* NaLiHgO2 [P4/nmm]: AFQMC on cohesion (with the RPA's size correction) atomisation energy per atom calculated with AFQMC 3.08 eV per atom, fraction of the cohesive energy due to electron correlation 50 %
* orthorhombic Fe2 Na1 O6 Sb1 [Pbcm]: r2SCAN+U formation energy -1.7 eV per atom
* orthorhombic Cu4 Hf1 O4 [Pcca]: r2SCAN magnetic moment per atom 0.0 Bohr magnetons per atom
* tetragonal Ba1 Cd1 Cl1 Sb1(101) slab [P4/nmm]: r2SCAN surface formation energy 0.4 J/m2
* jagüéite (Cu₂Pd₃Se₄): r2SCAN magnetic moment per atom 0.0 Bohr magnetons per atom
* trigonal Fe1 Ge1 Mn1 [P3̄m1], double counting: fixed, kelvin: 600: r2SCAN+DMFT at 600 K with a fixed double counting smaller of the magnetic-ion shares of the valence and conduction band edge states in DMFT, taken as 0 when no gap exists or a wide band sets it 0.00 %
* rhombohedral C2 Mo1 Tc1 [R3̄m]: r2SCAN average volume per atom 10 Å3/atom
* monoclinic LaCmAu₂ [P2₁/m], transition: Néel: r2SCAN energy cost of spin disorder 19 meV per spin, local magnetic moment size in the magnetically disordered state relative to the ordered state 100 %, change in pressure from ordered to disordered local moments 0.0 GPa
* cubic As1 Fe4 Si3 W4 [P4̄3m]: r2SCAN formation energy -0.1 eV per atom
* monoclinic F6 Ni1 Pd2 [P2₁/c]: r2SCAN+U density ρ 5.50 g/cc, energy relative to competing phases 13 meV per atom
* SrAuSnF7 [Ima2]: r2SCAN+rVV10 density ρ 6.03 g/cc, energy relative to competing phases 47 meV per atom, cohesive energy 4.36 eV per atom
* monoclinic Fe1 S2 V1 [C2/c]: HSE06 HSE06-calculated average altermagnetic (AM) splitting of opposite-spin bands 0.044 eV